L12 ScPt$_3$, geometry optimized at the r²SCAN level
functional: LAK
ballistic conductance per area (across the (001) plane): 0.720 ×10¹⁵ S/m²
ballistic conductance per area (across the (110) plane): 0.728 ×10¹⁵ S/m²
ballistic conductance per area (across the (111) plane): 0.761 ×10¹⁵ S/m²

Heusler Pd$_2$ScAl (Fm-3m, No. 225)
functional: RPBE
remark: not checked against measurements; the lattice has imaginary phonons at 295 K in one or more functionals
ballistic conductance per area (across the (001) plane): 0.676 ×10¹⁵ S/m²
ballistic conductance per area (across the (110) plane): 0.768 ×10¹⁵ S/m²
ballistic conductance per area (across the (111) plane): 0.830 ×10¹⁵ S/m²
ballistic conductance per area (mean over all planes): 0.763 ×10¹⁵ S/m²

cherepanovite (RhAs), r2SCAN-relaxed structure, b < a < c
functional: r2SCAN + SOC
ballistic conductance per area (across the (001) plane): 0.414 ×10¹⁵ S/m²
ballistic conductance per area (across the (100) plane): 0.277 ×10¹⁵ S/m²
ballistic conductance per area (across the (010) plane): 0.342 ×10¹⁵ S/m²
ballistic conductance per area (across the (110) plane): 0.332 ×10¹⁵ S/m²
ballistic conductance per area (across the (101) plane): 0.351 ×10¹⁵ S/m²
ballistic conductance per area (across the (011) plane): 0.372 ×10¹⁵ S/m²

rock-salt ScSb, geometry optimized at the r²SCAN level
functional: DFT (r2SCAN)
remark: without dispersion, so weakly bound layers or chains may lie too far apart
ballistic conductance per area (across the (001) plane): 0.147 ×10¹⁵ S/m²
ballistic conductance per area (across the (110) plane): 0.150 ×10¹⁵ S/m²
ballistic conductance per area (across the (111) plane): 0.153 ×10¹⁵ S/m²

OsO2 (P42/mnm), r2SCAN structure
functional: DFT (PBEsol)
ballistic conductance per area (across the (001) plane): 0.477 ×10¹⁵ S/m²
ballistic conductance per area (across the (100) plane): 0.492 ×10¹⁵ S/m²
ballistic conductance per area (across the (110) plane): 0.513 ×10¹⁵ S/m²
ballistic conductance per area (across the (101) plane): 0.487 ×10¹⁵ S/m²
ballistic conductance per area (across the (111) plane): 0.483 ×10¹⁵ S/m²

LuNiC2 (Amm2), r2SCAN structure, axes a < b < c
functional: DFT (PBEsol)
remark: the lattice has imaginary phonons at 295 K in one or more functionals
ballistic conductance per area (across the (111) plane): 0.434 ×10¹⁵ S/m²

Nb2AlC MAX phase (P63/mmc), r2SCAN structure
functional: DFT (r2SCAN)
ballistic conductance per area (across the (0001) plane): 0.259 ×10¹⁵ S/m²
ballistic conductance per area (across the (10-10) plane): 0.663 ×10¹⁵ S/m²
ballistic conductance per area (across the (11-20) plane): 0.673 ×10¹⁵ S/m²
ballistic conductance per area (across the (10-11) plane): 0.656 ×10¹⁵ S/m²

NbRh (Pmma, No. 51), r2SCAN-relaxed structure, b < c < a
functional: r2SCAN + SOC
ballistic conductance per area (across the (111) plane): 1.02 ×10¹⁵ S/m²